bare C54-TiSi2(001), C atom (bonded to 3 F, and to Si of the surface) of intact adsorbed CF3, coverage 0.64 per nm²
functional: r2SCAN ΔSCF on r2SCAN+rVV10 geometries
remark: its lab check passed, but had no case like this; the thin slab distorts; the surface is metastable, as it has a lower form
core-level C 1s binding energy (from the Fermi level, calibrated to one measured line): 290.72 eV

OH/H-terminated Si(100)-(2×1) (one of each per dimer, all OH on the same side of the dimer row), C atom (in a molecule with no bond to the surface; bonded to 2 H, N and C) of intact adsorbed BuNH2, adsorbed at an areal density of 0.85/nm²
functional: r2SCAN ΔSCF on r2SCAN+rVV10 geometries
remark: the surface is metastable, as it has a lower form
core-level C 1s binding energy (from the vacuum level of the adsorbate-free surface, calibrated to one measured line): 290.43 eV

bare β-Si3N4(0001), C atom (bonded to 2 H, O and C; C-O 1.45 Å, C-C 1.51 Å; one of 2 alike) of intact adsorbed Si(OEt)4, coverage 0.67 per nm²
functional: r2SCAN ΔSCF on r2SCAN+rVV10 geometries
remark: its lab check passed, but had no case like this; the surface is metastable, as it has a lower form; partly dissociated, with a bond stretched by over 18%
core-level C 1s binding energy (from the vacuum level of the adsorbate-free surface, calibrated to one measured line): 292.07 eV

a-Ta2O5 functionalized with OH at 4.7 groups/nm², C atom (in C9H24N3Zr; bonded to 3 H and N; one of 3 alike) of the adsorbed product of the step O-H* + Zr(NEtMe)4 → O-Zr(NEtMe)3* + HNEtMe, adsorbed at an areal density of 0.79/nm²
functional: HSE06 ΔSCF on r2SCAN+rVV10 geometries
remark: its lab check passed, but had no case like this; one small patch, and a learned potential made the glass; the surface is metastable, as it has a lower form; the product may have lower forms
core-level C 1s binding energy (from the vacuum level of the adsorbate-free surface, calibrated to one measured line): 290.24 eV

hydroxylated (001) surface of anatase TiO2 with 4.7 terminal OH groups per nm², C atom (bonded to 3 H and Si; one of 3 alike) of intact adsorbed trimethyl(pyrrolidino)silane, adsorbed at an areal density of 0.78/nm²
functional: PBEsol ΔSCF on r2SCAN+rVV10 geometries
remark: its lab check passed, but had no case like this; the real surface's full reconstruction is left out; at best metastable, as a reacted form is lower
core-level C 1s binding energy (from the vacuum level of the adsorbate-free surface, calibrated to one measured line): 289.37 eV

hydroxylated monoclinic HfO2(001) surface (7.6 bridging OH/nm²), C atom (in C9H21O3Ti; bonded to H, O and 2 C; one of 3 alike) of the adsorbed product of the step O-H* + Ti(OiPr)4 → O-Ti(OiPr)3* + iPrOH, adsorbed at an areal density of 0.95/nm²
functional: PBEsol ΔSCF on r2SCAN+rVV10 geometries
remark: its lab check passed, but had no case like this; the product may have lower forms
core-level C 1s binding energy (from the vacuum level of the adsorbate-free surface, calibrated to one measured line): 291.43 eV

clean AlN(10-10) surface, C atom (in C3H8N; bonded to 3 H and N) of reacted Hf(NEtMe)4 (split into C9H24HfN3 (on Al and N) and C3H8N (on Al)), adsorbed at an areal density of 0.59/nm²
functional: PBEsol ΔSCF on r2SCAN+rVV10 geometries
remark: its lab check passed, but had no case like this; other products may be lower
core-level C 1s binding energy (from the vacuum level of the adsorbate-free surface, calibrated to one measured line): 290.29 eV

a-SiO2 functionalized with OH at 4.1 groups/nm², C atom (in C2H5OSi; bonded to 3 H and C) of the adsorbed product of the step O-H* + (O)2Si(OEt)2* → (O)3Si(OEt)* + EtOH (earlier: Si(OEt)4 binds at O-H and loses OEt as EtOH, then the grafted group loses OEt as EtOH to another O-H), adsorbed at an areal density of 0.69/nm²
functional: r2SCAN ΔSCF on r2SCAN+rVV10 geometries
remark: its lab check passed, but had no case like this; one small patch, and a learned potential made the glass; the surface is metastable, as it has a lower form; the product may have lower forms
core-level C 1s binding energy (from the vacuum level of the adsorbate-free surface, calibrated to one measured line): 290.33 eV

adsorbate-free Cu (111) facet, C atom (bonded to 3 H and C; one of 12 alike) of intact adsorbed Hf(OtBu)4, adsorbed at an areal density of 0.67/nm²
functional: PBEsol ΔSCF on r2SCAN+rVV10 geometries
remark: its lab check passed, but had no case like this; a charge-transfer final state, so the main line may lie higher
core-level C 1s binding energy (from the Fermi level, calibrated to one measured line): 284.69 eV

bare amorphous Al2O3 substrate, C atom (bonded to 3 H, and to Al of the surface) of intact adsorbed GaMe3, adsorbed at an areal density of 0.90/nm²
functional: PBEsol ΔSCF on r2SCAN+rVV10 geometries
remark: its lab check passed, but had no case like this; one small patch, and a learned potential made the glass; partly dissociated, with a bond stretched by over 18%; at best metastable, as a reacted form is lower
core-level C 1s binding energy (from the vacuum level of the adsorbate-free surface, calibrated to one measured line): 289.74 eV

OH/H-terminated Ge(100)-(2×1) (one of each per dimer, all OH on the same side of the dimer row), C atom (in C8H24N4Ta; bonded to 3 H and N; one of 8 alike) of the adsorbed product of the step O-H* + Ta(NMe2)5 → O-Ta(NMe2)4* + HNMe2, adsorbed at an areal density of 0.78/nm²
functional: r2SCAN ΔSCF on r2SCAN+rVV10 geometries
remark: its lab check passed, but had no case like this; the product may have lower forms
core-level C 1s binding energy (from the vacuum level of the adsorbate-free surface, calibrated to one measured line): 290.21 eV

adsorbate-free W (110) facet, C atom (bonded to 2 H, N and C, and to W of the surface) of intact adsorbed Hf(NEtMe)4, adsorbed at an areal density of 0.67/nm²
functional: r2SCAN ΔSCF on r2SCAN+rVV10 geometries
remark: its lab check passed, but had no case like this
core-level C 1s binding energy (from the Fermi level, calibrated to one measured line): 285.59 eV

bare Mo(110), C atom (bonded to 2 H and 2 C) of intact adsorbed Si(nPr)(OMe)3, coverage 0.65 per nm²
functional: RPBE ΔSCF on r2SCAN+rVV10 geometries
remark: its lab check passed, but had no case like this; at best metastable, as a reacted form is lower; the hole is probably overscreened in this small cell; a charge-transfer final state, so the main line may lie higher
core-level C 1s binding energy (from the Fermi level, calibrated to one measured line): 286.56 eV

bare Ir(111), C atom (in C5H7CuO2; bonded to H and 2 C) of the adsorbed product of the step Cu(acac)2 → Cu(acac)* + acac*, coverage 0.98 per nm²
functional: r2SCAN ΔSCF on r2SCAN+rVV10 geometries
remark: its lab check passed, but had no case like this; the product may have lower forms; the hole is probably overscreened in this small cell; a charge-transfer final state, so the main line may lie higher
core-level C 1s binding energy (from the Fermi level, calibrated to one measured line): 283.95 eV

O-terminated TiN(111) (1 ML of O on the sites of the next N layer, with H on one third of the O atoms), C atom (in C2H5Zn; bonded to 3 H and C) of the adsorbed product of the step O-H* + ZnEt2 → O-ZnEt* + C2H6, adsorbed at an areal density of 1.08/nm²
functional: RPBE ΔSCF on r2SCAN+rVV10 geometries
remark: its lab check passed, but had no case like this; an idealized termination; the product may have lower forms; the hole is probably overscreened in this small cell
core-level C 1s binding energy (from the Fermi level, calibrated to one measured line): 285.64 eV

bare Al(111), C atom (bonded to H and 2 C) of intact adsorbed hexafluoroacetylacetone (enol), coverage 0.91 per nm²
functional: r2SCAN ΔSCF on r2SCAN+rVV10 geometries
remark: its lab check passed, but had no case like this
core-level C 1s binding energy (from the Fermi level, calibrated to one measured line): 284.55 eV

a-Ta2O5 between two TiN(001) contacts (5.2 extra O/nm²), added C atom (bonded to 1 N at 1.39 Å and 4 Ti at 2.15 to 2.25 Å; in the electrode's outer plane) at C on O's site (in the electrode's outer plane) in a stack
functional: LAK ΔSCF on r2SCAN geometries
remark: atoms' shifts narrowly missed their lab check; one small model of the interface; includes a wider rearrangement of the stack; atoms move off their sites; the oxide's binding energies are probably too high
core-level C 1s binding energy (from the Fermi level, calibrated to one measured line): 283.50 eV

bare hexagonal La2O3(0001), C atom (in C2H5S; bonded to 3 H and C) of reacted EtSH (split into C2H5S (on La) and H (on O)), coverage 0.83 per nm²
functional: HSE06 ΔSCF on r2SCAN+rVV10 geometries
remark: its lab check passed, but had no case like this; other products may be lower; a little less sure, as it converged slowly
core-level C 1s binding energy (from the vacuum level of the adsorbate-free surface, calibrated to one measured line): 289.50 eV

unpassivated diamond (100) 2×1 with symmetric dimers, C atom (in C2H3O2; bonded to 3 H and C) of reacted acetic acid (split into C2H3O2 (on C) and H (on C)), adsorbed at an areal density of 0.99/nm²
functional: PBEsol ΔSCF on r2SCAN+rVV10 geometries
remark: other products may be lower
core-level C 1s binding energy (from the vacuum level of the adsorbate-free surface, calibrated to one measured line): 290.33 eV
core-level C 1s binding-energy shift (relative to the substrate's own line): -0.73 eV

a-InGaZnO4 functionalized with OH at 6.9 groups/nm², C atom (in C6H14O2Ti; bonded to H, O and 2 C; one of 2 alike) of the adsorbed product of the step O-H* + O-Ti(OiPr)3* → (O)2Ti(OiPr)2* + iPrOH (earlier: Ti(OiPr)4 binds at O-H and loses OiPr as iPrOH), adsorbed at an areal density of 0.86/nm²
functional: PBEsol ΔSCF on r2SCAN+rVV10 geometries
remark: its lab check passed, but had no case like this; one small patch, and a learned potential made the glass; the surface is metastable, as it has a lower form; the product may have lower forms
core-level C 1s binding energy (from the vacuum level of the adsorbate-free surface, calibrated to one measured line): 291.24 eV

adsorbate-free Pt (111) facet, C atom (in C3NiO3; bonded to O and Ni) of the adsorbed product of the step Ni(CO)4 → Ni(CO)3* + CO*, adsorbed at an areal density of 0.94/nm²
functional: RPBE ΔSCF on r2SCAN+rVV10 geometries
remark: its lab check passed, but had no case like this; the program warned about the relaxation's electronic state; the product may have lower forms
core-level C 1s binding energy (from the Fermi level, calibrated to one measured line): 285.87 eV

bare RuAl(110), C atom (bonded to H and 2 C, and to Ru of the surface) of intact adsorbed (2,4-dimethylpentadienyl)(ethylcyclopentadienyl)ruthenium, coverage 1.00 per nm²
functional: r2SCAN ΔSCF on r2SCAN+rVV10 geometries
remark: its lab check passed, but had no case like this; partly dissociated, with a bond stretched by over 18%
core-level C 1s binding energy (from the Fermi level, calibrated to one measured line): 284.12 eV

adsorbate-free Co (0001) facet, C atom (bonded to 2 H and 2 C; one of 2 alike) of intact adsorbed BuNH2, adsorbed at an areal density of 1.19/nm²
functional: PBEsol ΔSCF on r2SCAN+rVV10 geometries
remark: its lab check passed, but had no case like this; the hole is probably overscreened in this small cell
core-level C 1s binding energy (from the Fermi level, calibrated to one measured line): 284.94 eV

hydroxylated monoclinic ZrO2(-111), with 4.5 bridging OH per nm², C atom (bonded to 2 H, C and S) of intact adsorbed HexSH, coverage 0.75 per nm²
functional: HSE06 ΔSCF on r2SCAN+rVV10 geometries
remark: its lab check passed, but had no case like this; at best metastable, as a reacted form is lower
core-level C 1s binding energy (from the vacuum level of the adsorbate-free surface, calibrated to one measured line): 290.36 eV